hexagonal Au3 Cs2 O8 Si4 in P6/mmm
functional: r2SCAN
calculated density: 5.19 g/cc
energy relative to competing phases: 74 meV per atom
energy of cohesion: 5.33 eV/atom
DOS(E_F): 0.12 per eV per atom

tetragonal Nb-Ru-Pt compound Nb4RuPt3 in I4/mmm
functional: r2SCAN
calculated density: 13.70 g/cc
energy relative to competing phases: 28 meV per atom
energy of cohesion: 6.71 eV/atom
DOS(E_F): 0.73 per eV per atom

PdSn4Te4 in R3m
functional: r2SCAN+rVV10
calculated density: 6.52 g/cc
energy of cohesion: 3.23 eV/atom
DOS(E_F): 0.266 per eV per atom

triclinic Bi4 K1 Pt1 Rh3 Sr1 in P-1
functional: r2SCAN+rVV10
calculated density: 10.08 g/cc
energy relative to competing phases: 82 meV per atom
energy of cohesion: 4.02 eV/atom
DOS(E_F): 0.52 per eV per atom

tetragonal yttrium niobium oxide YNbO4 in I41/amd
functional: r2SCAN
calculated density: 4.66 g/cc
energy relative to competing phases: 120 meV per atom
energy of cohesion: 6.98 eV/atom
experiment: YNbO4 (β-fergusonite, C2/c): density = 5.57 g/cm³ (calculated from cell)

CsLa8Au2Ge2As5Te2 in R3m
functional: r2SCAN+rVV10
calculated density: 6.67 g/cc
energy relative to competing phases: 14 meV per atom
energy of cohesion: 5.08 eV/atom
DOS(E_F): 0.12 per eV per atom

triclinic B1 Cr2 O6 V1 in P-1
functional: r2SCAN
calculated density: 4.68 g/cc
energy relative to competing phases: 12 meV per atom
energy of cohesion: 6.02 eV/atom

orthorhombic S4 Sc4 Se1 in C2221
functional: r2SCAN
calculated density: 3.49 g/cc
energy relative to competing phases: 64 meV per atom
energy of cohesion: 5.49 eV/atom
DOS(E_F): 0.32 per eV per atom

monoclinic Ba1 Cu3 O12 Si4 in C2/m
functional: r2SCAN+U
calculated density: 4.47 g/cc
energy relative to competing phases: 121 meV per atom

orthorhombic Ti-Al compound TiAl in Pmma
functional: r2SCAN
calculated density: 3.85 g/cc
energy relative to competing phases: -17 meV per atom
energy of cohesion: 4.58 eV/atom
DOS(E_F): 0.55 per eV per atom
experiment: TiAl (L1_0, P4/mmm): cohesive energy = 4.51 eV per atom; TiAl (P4/mmm): density = 3.9 g/cm³

Cu3OCl in P213
functional: r2SCAN+rVV10
calculated density: 5.40 g/cc
energy relative to competing phases: 265 meV per atom
energy of cohesion: 3.62 eV/atom

rhombohedral N8 O3 Rb1 Ti10 in R-3m
functional: r2SCAN+rVV10
calculated density: 5.43 g/cc
energy relative to competing phases: 46 meV per atom
energy of cohesion: 6.59 eV/atom
DOS(E_F): 0.44 per eV per atom

tetragonal B1 Cu15 Sb4 Te20 in I-4
functional: r2SCAN
calculated density: 6.17 g/cc
energy relative to competing phases: 52 meV per atom
energy of cohesion: 3.05 eV/atom
DOS(E_F): 0.45 per eV per atom

rhombohedral yttrium hafnium nitride Y12Hf15N28 in R-3
functional: r2SCAN
calculated density: 9.65 g/cc
energy relative to competing phases: 18 meV per atom
energy of cohesion: 7.03 eV/atom
DOS(E_F): 0.18 per eV per atom

hexagonal B3 C3 K1 N2 in P-6m2
functional: r2SCAN
calculated density: 1.56 g/cc
energy of cohesion: 6.38 eV/atom
DOS(E_F): 0.147 per eV per atom

Ga2AlSe2S2 in Pnnm
functional: r2SCAN+rVV10
calculated density: 3.94 g/cc
energy relative to competing phases: 57 meV per atom
energy of cohesion: 3.89 eV/atom

orthorhombic magnesium hafnium telluride Mg2HfTe4 in Cmmm
functional: r2SCAN+rVV10
calculated density: 6.01 g/cc
energy relative to competing phases: 57 meV per atom
energy of cohesion: 3.85 eV/atom

Ho3ScS6 in Ia-3
functional: r2SCAN
calculated density: 5.04 g/cc
energy relative to competing phases: 11 meV per atom

monoclinic thallium tantalum sulfide TlTa6S4 in P21/c
functional: r2SCAN
calculated density: 10.19 g/cc
energy relative to competing phases: 38 meV per atom
energy of cohesion: 6.37 eV/atom
DOS(E_F): 0.38 per eV per atom

monoclinic B2 Cs2 Ga2 O7 in P21/c
functional: r2SCAN
calculated density: 4.22 g/cc
energy relative to competing phases: -33 meV per atom
energy of cohesion: 5.35 eV/atom

CsRbGd2O4 in P-6m2
functional: r2SCAN
calculated density: 6.74 g/cc
energy relative to competing phases: 1 meV per atom
energy of cohesion: 5.44 eV/atom

rhombohedral gold zirconium nitride Au2Zr6N5 in R-3m
functional: r2SCAN
calculated density: 9.28 g/cc
energy relative to competing phases: 82 meV per atom
energy of cohesion: 6.56 eV/atom
DOS(E_F): 0.49 per eV per atom

orthorhombic lead rhodium oxide PbRh3O6 in Cmcm
functional: r2SCAN
calculated density: 7.25 g/cc
energy relative to competing phases: 67 meV per atom
energy of cohesion: 4.57 eV/atom
DOS(E_F): 0.39 per eV per atom

tetragonal cesium iridium germanide CsIr2Ge2 in I4/mmm
functional: r2SCAN
calculated density: 8.80 g/cc
energy of cohesion: 4.85 eV/atom
DOS(E_F): 0.537 per eV per atom